First-principles data

wurtzite AlN, manganese incorporated on the aluminum sublattice, charge +1, spin 3/2, about Cs symmetry, nucleus: Al with 4 N at 1.87 to 1.93 Å, 3.15 Å from the atom with the most spin, mean of 2 alike | r2SCAN on HSE06 geometries (remark: the isotropic part lacks core polarization) | ²⁷Al Fermi contact coupling A_iso: 9.60 MHz | ²⁷Al anisotropic hyperfine constant b (A∥ = a + 2b): 0.95 MHz